[r²SCAN+DMFT at 600 K with a fixed double counting, paramagnetic, with an assumed rate for phonons] SrMnSb2 (strontium manganese antimonide) [P4/nmm, #129] (remark: with mostly assumed scattering, and sensitive to the k-mesh): thermoelectric power calculated within DMFT at 600 K = 12.6 μV/K
[vdW-DF3-opt2] Cl5La4N [C2/m, #12]: ΔHf = -2.16 eV atom⁻¹
[r²SCAN] Zr4InC2 [Cmcm], (130) surface: specific surface energy = 1.62 J/m^2
[r²SCAN+rVV10] PmMgIn2 [Fm-3m] (remark: 4f moments left out): net spin moment = 0.00 μB/atom
[HSE06] Cu2NiO5Si [C2/m, #12]: HSE06 maximum zone-center phonon frequency without the non-analytical term correction = 973 cm-1, IR intensity of the strongest mode (HSE06) = 883 km/mol per formula unit, total IR intensity per unit volume (HSE06) = 50.18 km/mol per Å³, fraction of the total IR intensity in the strongest line (HSE06) = 17 %
[r²SCAN+U] chromium antimonate [I4_1md, #109]: bulk modulus B0 = 218 GPa
[anisotropic Eliashberg theory in r²SCAN] Zr-In compound Zr3In [Pm-3m, #221]: Tc (anisotropic Eliashberg, r2SCAN, any SOC correction included) = 0.4 K
[r²SCAN] MgTi2N3 (magnesium titanium nitride) [P-3m1, #164]: volume = 9.7 A^3/atom
[r²SCAN, harmonic] ordered Sc0.5Al0.5N [Pna2_1, #33]: r²SCAN maximum phonon frequency ω_max = 843 cm-1, lowest r2SCAN vibrational frequency among modes that double the unit cell (negative for an imaginary mode) = 105 cm-1, upper edge divided by lower edge of the lowest-frequency gap in the r2SCAN phonon spectrum (set to 1 without a gap) = 1.04, volumetric lattice heat capacity CV/V at 298 K from r2SCAN harmonic phonons = 2.306 MJ/(m³·K)
[r²SCAN] GaAsO4 [P2/c]: net spin moment = 0.00 μB/atom
[HSE06] ordered Hg0.5Cd0.5S [P3m1, #156]: calculated min. direct gap = 1.14 eV, density ρ = 6.08 g/cm³, ΔE vs. competing phases = 2 meV per atom
[r²SCAN] Y2SbSe [Pmmn]: photon-energy span of the hyperbolic band = 0.00 eV, CIELAB chroma C*ab = 8, CIE 1976 lightness (L*) = 59, CIE a* = -3, b* color value (+ yellow, − blue) = -8, lowest of the three principal plasma energies = 3.84 eV